Computed values

DD-r2SCAN run on diamond cubic elemental silicon (Fd-3m), Pt_Si–In_Si complex, M_tot = 1 μ_B at q = 0, M_tot = 0 μ_B at q = -1 finished: trap level E_t − E_v (0/−1) = 0.72 eV, trap depth E_c − E_t (0/−1) = 0.43 eV
HSE run on Mg3CdTe4 (P-43m), F on Te's site, an ordered alloy (remark: spin-orbit coupling matters here, and is left out; the host's gap may be too narrow; this method missed its lab check) finished: trap level E_t − E_v (+1/−1) = 1.93 eV, trap depth E_c − E_t (+1/−1) = 0.82 eV
PBEsol on r2SCAN geometries run on interstitially incorporated Bi in amorphous La2O3, lowest-energy site per supercell, averaged over supercells (remark: not checked against measurements; a learned potential made the glass; this method may prefer other sites) finished: trap level E_t − E_v (+3/+1) = 1.44 eV, trap level E_t − E_v (+1/−1) = 1.96 eV
HSE run on β-Ga2O3 (C2/m), S on O's site, on the O site with 3 Ga neighbours at a mean 1.91 Å, net spin 1 μB at charge +3 and 0 μB at charge +2 (remark: one charge is never the lowest (negative U)) finished: trap level E_t − E_v (+3/+2) = 0.55 eV, trap depth E_c − E_t (+3/+2) = 3.66 eV
HSE run on monoclinic ordered Sc0.125Al0.875N (Cm), vanadium substitutional on Sc, ordered phase of the alloy (remark: less sure for a partly filled d or f shell; the host's gap may be too narrow; this method missed its lab check) finished: trap level E_t − E_v (+2/+1) = 1.62 eV, trap depth E_c − E_t (+2/+1) = 3.72 eV, trap level E_t − E_v (+1/0) = 2.59 eV, trap depth E_c − E_t (+1/0) = 2.76 eV, trap level E_t − E_v (0/−1) = 4.92 eV, trap depth E_c − E_t (0/−1) = 0.42 eV
DD-RSH-CAM run on Ge4Se3S (P-1), N on Se's site, an ordered alloy, on the 2i site with 3 Ge neighbours at a mean 2.56 Å (remark: may be too deep; a lower state may be missing; this method missed its lab check) finished: trap level E_t − E_v (0/−1) = 0.16 eV, trap depth E_c − E_t (0/−1) = 1.26 eV
DD-RSH-CAM run on luzonite Ga0.75Al0.25As, Mn_i, ordered phase of the alloy (remark: a lower state may be missing; a less sure level; may be too deep; less sure for a partly filled d or f shell; this method missed its lab check) finished: trap level E_t − E_v (+2/+1) = 1.52 eV, trap depth E_c − E_t (+2/+1) = 0.37 eV, trap level E_t − E_v (+1/0) = 1.76 eV, trap depth E_c − E_t (+1/0) = 0.14 eV
HSE run on cubic aluminium phosphide, Pt_Al (remark: spin-orbit coupling matters here, and is left out; less sure for a partly filled d or f shell; a charge may not be stable) finished: trap level E_t − E_v (−1/−2) = 2.13 eV, trap depth E_c − E_t (−1/−2) = 0.16 eV
HSE06 + a hydrogenic model with r2SCAN's band mass run on tetragonal BaTiO3 (P4mm), B on Ba's site (remark: the perfect host is probably unstable at 0 K; the host's gap is unsure; this method missed its lab check) finished: trap level E_t − E_v (+1/0) = 3.35 eV, trap depth E_c − E_t (+1/0) = 0.00 eV
HSEsol run on hexagonal La2O3 (P-3m1), Hf on La's site next to interstitial O, in its lowest form at each charge (remark: not checked against measurements) finished: trap level E_t − E_v (+1/−1) = 1.96 eV, pressure derivative of the (+1/-1) level position above the valence-band maximum = 12 meV/GPa, ∂(E_CBM − ε(+1/-1))/∂P = -11 meV/GPa
HSE06 + a hydrogenic model with r2SCAN's band mass run on zinc-blende cadmium(II) telluride (F-43m), In_Cd (remark: spin-orbit coupling matters here, and is left out; this method missed its lab check) finished: trap level E_t − E_v (+1/0) = 1.56 eV, trap depth E_c − E_t (+1/0) = 0.01 eV; vs measured: CdTe (F-43m): defect level below the conduction band 0.014 eV (for In, shallow donor)
DD-r2SCAN run on bixbyite indium sesquioxide (Ia-3), O_i–W_In complex, lowest-energy configuration for each charge state (remark: not checked against measurements) finished: trap level E_t − E_v (+3/+1) = 1.45 eV, pressure derivative of the (+3/+1) level position above the valence-band maximum = -17 meV/GPa, ∂(E_CBM − ε(+3/+1))/∂P = 53 meV/GPa
r2SCAN with HSE06 band edges run on Zn4SeS3 (P-43m), interstitial C, an ordered alloy (remark: a lower state may be missing; the host's gap may be too narrow) finished: trap level E_t − E_v (+2/+1) = 0.39 eV, trap depth E_c − E_t (+2/+1) = 2.65 eV, trap level E_t − E_v (+1/0) = 1.15 eV, trap depth E_c − E_t (+1/0) = 1.88 eV, trap level E_t − E_v (0/−1) = 2.32 eV, trap depth E_c − E_t (0/−1) = 0.72 eV
r2SCAN+rVV10 + SOC run on Ag_Mo defect in a free-standing 2H-MoTe2 monolayer (remark: such values missed their lab check) finished: trap level E_t − E_v (+1/0) = 0.02 eV, trap depth E_c − E_t (+1/0) = 1.01 eV, ε(+1/0) vs. vacuum = -4.92 eV, trap level E_t − E_v (0/−1) = 0.74 eV, trap depth E_c − E_t (0/−1) = 0.29 eV, ε(0/-1) vs. vacuum = -4.20 eV
HSE run on C (Fd-3m), Be on C's site next to S on C's site, in its lowest form at each charge finished: trap level E_t − E_v (0/−1) = 5.07 eV, pressure derivative of the (0/-1) level position above the valence-band maximum = 6 meV/GPa, ∂(E_CBM − ε(0/-1))/∂P = -1 meV/GPa
HSE run on B-Nb2O5 (C2/c), Pb on Nb's site (remark: spin-orbit coupling matters here, and is left out; the host's gap is unsure; not checked against measurements) finished: trap level E_t − E_v (+1/−1) = 1.21 eV, trap depth E_c − E_t (+1/−1) = 2.87 eV, trap level E_t − E_v (−1/−3) = 3.22 eV, trap depth E_c − E_t (−1/−3) = 0.86 eV
DD-RSH-CAM run on rhombohedral ordered PbZr0.5Ti0.5O3 (R3m), Pd_Ti (remark: less sure for a partly filled d or f shell) finished: trap level E_t − E_v (0/−2) = 1.67 eV, trap depth E_c − E_t (0/−2) = 2.75 eV
G0W0@r2SCAN + r2SCAN relaxation energies run on tetragonal ZrSiO4 (zirconium orthosilicate) (I4_1/amd), W_Si (remark: spin-orbit coupling matters here, and is left out; less sure for a partly filled d or f shell; an unsure finite-size correction; the carriers may be the host's own; a charge may not be stable; the host's gap may be too narrow; not converged with the cell's size; not checked against measurements) finished: trap level E_t − E_v (−3/−4) = 6.34 eV
r²SCAN run on alpha-gallium(III) nitride, P_N–Ca_Ga complex, lowest-energy configuration for each charge state (remark: the pair may not be bound; not checked against measurements) finished: trap level E_t − E_v (0/−1) = 0.64 eV, pressure derivative of the (0/-1) level position above the valence-band maximum = -1 meV/GPa, ∂(E_CBM − ε(0/-1))/∂P = 37 meV/GPa
r²SCAN run on HfZrO4 (Pc), vacancy of O next to a vacancy of O, on the O site with 2 Hf + 2 Zr neighbours at a mean 2.19 Å and the O site with 2 Hf + 2 Zr neighbours at a mean 2.19 Å, net spin 0 μB at charge 0 and 1 μB at charge -1, in a metastable form at charge 0 (remark: one charge is never the lowest (negative U); this method missed its lab check) finished: trap level E_t − E_v (0/−1) = 4.10 eV, trap depth E_c − E_t (0/−1) = 0.36 eV
HSE run on sinoite (disilicon dinitride oxide), v_Si–v_O complex, lowest-energy configuration for each charge state (remark: not checked against measurements) finished: trap level E_t − E_v (−1/−2) = 3.08 eV, pressure derivative of the (-1/-2) level position above the valence-band maximum = 29 meV/GPa, ∂(E_CBM − ε(-1/-2))/∂P = 29 meV/GPa
HSE run on zinc-blende gallium(III) arsenide, W_Ga, lowest-energy configuration for each charge state (remark: the spin is unsure) finished: trap level E_t − E_v (+1/0) = 0.93 eV, pressure derivative of the (+1/0) level position above the valence-band maximum = -13 meV/GPa, ∂(E_CBM − ε(+1/0))/∂P = 130 meV/GPa
HISS run on wurtzite aluminium nitride, v_Al–Mg_Al complex, net magnetization 2 μB (q = +2), 1 μB (q = +1), metastable geometry for q = +1 (remark: the same atoms are lower as another defect; one charge is never the lowest (negative U); this method missed its lab check) finished: trap level E_t − E_v (+2/+1) = 1.36 eV, trap depth E_c − E_t (+2/+1) = 5.26 eV
r2SCAN with HSE06 band edges run on InAl3P4 (P-43m), Mo on In's site, an ordered alloy (remark: less sure for a partly filled d or f shell; the host's gap may be too narrow) finished: trap level E_t − E_v (+1/0) = 1.51 eV, trap depth E_c − E_t (+1/0) = 0.89 eV, trap level E_t − E_v (0/−1) = 2.08 eV, trap depth E_c − E_t (0/−1) = 0.32 eV